{"compound": "TaO2I", "space_group": "Cmcm, no. 63", "system": "sheet, 2L", "method": "HSE12s", "conduction-band effective mass [m0]": 0.32}
{"compound": "Sr4Pb4S4Te3Se", "space_group": "R3m, no. 160", "method": "WC", "conduction-band effective mass [m0]": 0.21}